compound & case & theory & remark & result \\
\hline
gaseous FeF(CO)4⁻ & singlet, anion of: tetracarbonylfluoroiron & ωB97X-D3(BJ) & - & vibrational zero-point energy 0.960 eV \\
gaseous TiOF2⁺ & doublet, cation of: difluorooxotitanium & ωB97X-D3(BJ) & - & vibrational zero-point energy 0.191 eV \\
gaseous WCl2Br2⁺ & doublet, cation of: dibromodichlorotungsten & ωB97X-D3(BJ) & - & vibrational zero-point energy 0.129 eV; lowest harmonic vibrational wavenumber 62 cm⁻¹; max. harmonic vib. freq. 488 cm⁻¹ \\
gaseous In(allyl)Me2 & name: (allyl)dimethylindium & ωB97X-D3(BJ) & - & vibrational zero-point energy 3.831 eV \\
gaseous InH2Br & name: bromodihydridoindium & ωB97X-D3(BJ) & - & vibrational zero-point energy 0.349 eV \\
gaseous WBr6⁻ & doublet, anion of: tungsten hexabromide & ωB97X-D3(BJ) & - & vibrational zero-point energy 0.131 eV; lowest harmonic vibrational wavenumber 44 cm⁻¹; max. harmonic vib. freq. 246 cm⁻¹ \\
gaseous V(OH)⁺ & quartet, cation of: hydroxovanadium & ωB97X-D3(BJ) & - & vibrational zero-point energy 0.317 eV \\
gaseous AlMe2(O2CH) & name: (formato)dimethylaluminium & ωB97X-D3(BJ) & - & vibrational zero-point energy 2.625 eV \\
gaseous InMe2(Me-amd) & name: (N,N'-dimethylacetamidinato)dimethylindium & ωB97X-D3(BJ) & - & vibrational zero-point energy 5.522 eV \\
gaseous Hf(EtCp)⁺ & singlet, cation of: (ethylcyclopentadienyl)hafnium & ωB97X-D3(BJ) & a ground state's spin is unsure & vibrational zero-point energy 3.849 eV \\
gaseous AgCl(NH3)⁺ & doublet, cation of: amminechlorosilver & ωB97X-D3(BJ) & - & vibrational zero-point energy 1.066 eV; lowest harmonic vibrational wavenumber 48 cm⁻¹; max. harmonic vib. freq. 3588 cm⁻¹ \\
gaseous ZnMe(OSiH3) & name: methyl(siloxo)zinc & ωB97X-D3(BJ) & - & vibrational zero-point energy 1.773 eV \\
gaseous HfF2(OH)⁺ & singlet, cation of: difluoro(hydroxo)hafnium & ωB97X-D3(BJ) & - & vibrational zero-point energy 0.467 eV; lowest harmonic vibrational wavenumber 119 cm⁻¹; max. harmonic vib. freq. 3889 cm⁻¹ \\
gaseous BH2(OH2)⁻ & singlet, in loosely held pieces, anion of: aquadihydridoboron & ωB97X-D3(BJ) & - & vibrational zero-point energy 0.934 eV; lowest harmonic vibrational wavenumber 122 cm⁻¹; max. harmonic vib. freq. 4061 cm⁻¹ \\
gaseous InMe2(OCH2CF3)⁻ & doublet, anion of: dimethyl(2,2,2-trifluoroethoxo)indium & ωB97X-D3(BJ) & - & vibrational zero-point energy 3.147 eV \\
gaseous GeBr3I & name: tribromoiodogermane & ωB97X-D3(BJ) & - & vibrational zero-point energy 0.106 eV; lowest harmonic vibrational wavenumber 69 cm⁻¹; max. harmonic vib. freq. 352 cm⁻¹ \\
gaseous PtMe & name: methylplatinum & ωB97X-D3(BJ) & - & vibrational zero-point energy 0.964 eV; lowest harmonic vibrational wavenumber 605 cm⁻¹; max. harmonic vib. freq. 3114 cm⁻¹ \\
gaseous SnCpCl3⁻ & doublet, anion of: trichloro(cyclopentadienyl)tin & ωB97X-D3(BJ) & - & vibrational zero-point energy 2.325 eV \\
gaseous NiS⁻ & doublet, anion of: nickel monosulfide & ωB97X-D3(BJ) & a ground state's spin is unsure & vibrational zero-point energy 0.029 eV; harmonic frequency 460 cm⁻¹ \\
gaseous SnFBr3⁻ & doublet, anion of: tribromofluorotin & ωB97X-D3(BJ) & - & vibrational zero-point energy 0.096 eV; lowest harmonic vibrational wavenumber 18 cm⁻¹; max. harmonic vib. freq. 566 cm⁻¹ \\
gaseous Nb(OMe) & name: methoxoniobium & ωB97X-D3(BJ) & - & vibrational zero-point energy 1.115 eV; lowest harmonic vibrational wavenumber 95 cm⁻¹; max. harmonic vib. freq. 3107 cm⁻¹ \\
gaseous Pd(hfac)⁺ & singlet, cation of: (hexafluoroacetylacetonato)palladium & ωB97X-D3(BJ) & - & vibrational zero-point energy 1.856 eV \\
gaseous Mo(NCMe)⁺ & sextet, rearranged, cation of: (acetonitrile)molybdenum & ωB97X-D3(BJ) & - & vibrational zero-point energy 1.277 eV; lowest harmonic vibrational wavenumber 115 cm⁻¹; max. harmonic vib. freq. 3175 cm⁻¹ \\
gaseous WO2(NH2)⁺ & singlet, cation of: amidodioxotungsten & ωB97X-D3(BJ) & - & vibrational zero-point energy 0.898 eV; lowest harmonic vibrational wavenumber 244 cm⁻¹; max. harmonic vib. freq. 3601 cm⁻¹ \\